compound & case & method & remark & result \\
\hline
Si dangling bond (backed by three O) with added O near the interface of SiO2 on the polar faces of 4H-SiC & 4.6 Å into a-SiO$_2$ from interface 1, SiO$_2$/4H-SiC(0001) (Si face) & DFT-HSE06 & one site in one model & net spin moment (charge state 0) 1 μB; length of the O atom's shortest bond, to Si (charge state 0) 1.651 Å; intrinsic atomic orbital (IAO) charge of the O atom (charge state 0) -0.48 e; largest Hirshfeld spin of one atom, on O (charge state 0) 0.87 μB \\
interstitial H near the interface of Al2O3 on GaN(0001) & 1.3 Å into the GaN from interface 1, the Ga face, (0001), of GaN against Al2O3, bonded to 1 N at charge +1, bonded to 1 Ga at charge -1 & DFT-HSE06 & one site in one model; the H stays a proton, with its electrons on the stack's own atoms & net spin moment (charge state 0) 1 μB; length of the H atom's shortest bond, to N (charge state 0) 1.007 Å; intrinsic atomic orbital (IAO) charge of the H atom (charge state 0) 0.27 e; largest Hirshfeld spin of one atom, on Ga (charge state 0) 0.41 μB \\
2V_Se (adjacent, on opposite sides of the layer) in free-standing monolayer 1T-ZrSe$_2$ & - & DFT-HSE06 & the same atoms are lower as another defect; the spin is unsure; a carrier spreads over the cell; such sites, shapes and spins missed their lab check & net spin moment (charge +2) 2 μB; net spin moment (charge +1) 3 μB; net spin moment (charge 0) 4 μB \\
C on S's site in free-standing monolayer MoSSe (Janus 2H) & - & DFT-HSE06 & such sites, shapes and spins missed their lab check & net spin moment (charge -1) 1 μB; distance from the C atom to its nearest neighbour, Mo (charge -1) 2.03 Å; Bader charge of the C atom (charge -1) -0.95 e \\
vacancy of Pt beside a vacancy of Se in free-standing monolayer 1T-PtSe2 & - & DFT-HSE06 & the spin is unsure; may be a broken-symmetry spin state; such sites, shapes and spins missed their lab check & net spin moment (charge +2) 0.0 μB \\
indium-vacancy–hydrogen complex near the interface of an amorphous HfO$_2$ film on amorphous In$_2$O$_3$ & in the amorphous In$_2$O$_3$, 3.0 Å away from interface 1 & DFT-HSE06 & one site in one model; a broken-symmetry spin state; its depth differs with its charge & net spin moment (charge state +3) 1 μB; length of the H atom's shortest bond, to O (charge state +3) 0.967 Å; intrinsic atomic orbital (IAO) charge of the H atom (charge state +3) 0.37 e; largest Hirshfeld spin of one atom, on O (charge state +3) 0.95 μB \\
free-standing 2H-MoTe$_2$ monolayer with Sb at the Mo site & - & DFT-HSE06 & may be a broken-symmetry spin state; such sites, shapes and spins missed their lab check & net spin moment (charge 0) 1 μB; net spin moment (charge -1) 0.0 μB; net spin moment (charge -2) 1 μB \\
a Si dangling bond (backed by two Si and one O) near the interface of SiO2 on Si(001) (model 3) & 0.8 Å into the Si from interface 2 & DFT-HSE06 & one site in one model & net spin moment (charge state +1) 0.00 μB; length of the Si atom's shortest bond, to O (charge state +1) 1.591 Å; intrinsic atomic orbital (IAO) charge of the Si atom (charge state +1) 0.89 e \\